Within MACE-MPA-0 (machine-learned potential), PtCoAl (space group No. 194) is found to have a lowest Γ-point phonon frequency excluding acoustic modes (imaginary reported as negative) of -38.89 1/cm. orthorhombic silicon(IV) selenide (space group No. 72) (-3% equibiaxial strain in (001)) was studied in rev-vdW-DF2, where its lowest Γ-point phonon frequency excluding acoustic modes (imaginary reported as negative) equals 66.43 1/cm. V5RuSi2 (space group No. 115) was studied in PET-OMat-S (machine-learned potential), where its lowest Γ-point phonon frequency excluding acoustic modes (imaginary reported as negative) equals 171.6 1/cm. InCuO (space group P21/m) was studied in SevenNet-0 (machine-learned potential) (remark: doubtful: it relaxed to a cell whose proportions differ from the given one's by over 8%), where its lowest Γ-point phonon frequency excluding acoustic modes (imaginary reported as negative) equals -62.33 1/cm. RuCo2NiSi2 (space group No. 156) was studied in GGA-PBEsol, where its lowest Γ-point phonon frequency excluding acoustic modes (imaginary reported as negative) equals 155.7 1/cm. aluminum(III) oxide (Al2O3) (space group No. 61) was studied in GGA-PBEsol, where its lowest Γ-point phonon frequency excluding acoustic modes (imaginary reported as negative) equals 134.5 1/cm, its direction-averaged optical dielectric constant equals 3.365 and its long-wavelength refractive index n∞ averaged over polarisation directions equals 1.835. Experimentally, Al2O3 (corundum, R-3c) has a refractive index of 1.77 (298 K). Experimentally, Al2O3 (phase not stated) has an electronic permittivity of 3.1. Within r²SCAN, Sn3SeTe2 (space group P-3m1) (-0.5% uniaxial strain along [0001]) is found to have a lowest Γ-point phonon frequency excluding acoustic modes (imaginary reported as negative) of -58.99 1/cm. PbCuO2 (space group Cmmm) was studied in vdW-DF-cx, where its lowest Γ-point phonon frequency excluding acoustic modes (imaginary reported as negative) equals 41.13 1/cm. Y2CoPd3 (space group No. 166) was studied in MACE-MPA-0 (machine-learned potential), where its lowest Γ-point phonon frequency excluding acoustic modes (imaginary reported as negative) equals 51.38 1/cm. Within revTPSS, NbCoNiAl (space group No. 216) (remark: doubtful: the cell isn't fully relaxed) is found to have a lowest Γ-point phonon frequency excluding acoustic modes (imaginary reported as negative) of 153.6 1/cm. Within MACE-MPA-0 (machine-learned potential), Mg5FeNi2O8 (space group No. 123) (remark: not the ground state) is found to have a lowest Γ-point phonon frequency excluding acoustic modes (imaginary reported as negative) of 120.9 1/cm. InAl3AsPSb2 (space group No. 24) was studied in MACE-MPA-0 (machine-learned potential), where its lowest Γ-point phonon frequency excluding acoustic modes (imaginary reported as negative) equals 58.50 1/cm. Within GGA-PBEsol, La8AsP3Sb4 (space group No. 139) is found to have a lowest Γ-point phonon frequency excluding acoustic modes (imaginary reported as negative) of 55.41 1/cm. C8H12O4 (space group P-1) (at 8 GPa) was studied in HSE06+D3(BJ), where its lowest Γ-point phonon frequency excluding acoustic modes (imaginary reported as negative) equals 102.4 1/cm. Within PET-OMat-S (machine-learned potential), CsSnH (space group No. 11) is found to have a lowest Γ-point phonon frequency excluding acoustic modes (imaginary reported as negative) of 47.08 1/cm. Within SevenNet-0 (machine-learned potential), Sr2ZrHfO6 (space group C2/m) is found to have a lowest Γ-point phonon frequency excluding acoustic modes (imaginary reported as negative) of 73.44 1/cm. tetragonal SnTiO3 (space group No. 99) was studied in GGA-PBEsol, where its lowest Γ-point phonon frequency excluding acoustic modes (imaginary reported as negative) equals 72.08 1/cm, its direction-averaged optical dielectric constant equals 7.096, its long-wavelength refractive index n∞ averaged over polarisation directions equals 2.664 and its extraordinary minus ordinary refractive index equals -0.023. Within MACE-MPA-0 (machine-learned potential), MnHg3Se4 (space group No. 215) is found to have a lowest Γ-point phonon frequency excluding acoustic modes (imaginary reported as negative) of 12.11 1/cm. InGa3Al2N6 (space group C222) (-2% biaxial strain in the (001) plane) was studied in r²SCAN, where its lowest Γ-point phonon frequency excluding acoustic modes (imaginary reported as negative) equals 152.8 1/cm, its direction-averaged optical dielectric constant equals 5.239 and its long-wavelength refractive index n∞ averaged over polarisation directions equals 2.289. Within PET-MAD-S 1.6 (machine-learned potential), Zn3HfRh8 (space group No. 156) is found to have a lowest Γ-point phonon frequency excluding acoustic modes (imaginary reported as negative) of -90.59 1/cm. Within MACE-MPA-0 (machine-learned potential), Sn5GeC4 (space group No. 8) is found to have a lowest Γ-point phonon frequency excluding acoustic modes (imaginary reported as negative) of 53.81 1/cm. Fe4Pt3Mn (space group Pmmm) was studied in GGA-PBEsol, where its lowest Γ-point phonon frequency excluding acoustic modes (imaginary reported as negative) equals 80.60 1/cm. Within EAM (force field), Co5Cu (space group No. 187) is found to have a lowest Γ-point phonon frequency excluding acoustic modes (imaginary reported as negative) of 66.24 1/cm. MnGeF4 (space group No. 15) was studied in GGA-PBEsol, where its lowest Γ-point phonon frequency excluding acoustic modes (imaginary reported as negative) equals -122.2 1/cm.